Simulation summary

GGA-PBEsol run on NaCoF4 in Cmmm, O_{F} defect (next to 1 Co), 12.5% O substitution finished: calculated largest gap near EF = 0.408 eV, calculated highest occupied to lowest unoccupied eigenvalue gap = 0.316 eV
HSE run on ordered AlP0.2As0.8 in I-4, As_{Al}^{×} defect (next to 3 As and 1 P), 30-atom supercell finished: calculated largest gap near EF = 1.064 eV, calculated highest occupied to lowest unoccupied eigenvalue gap = 0.807 eV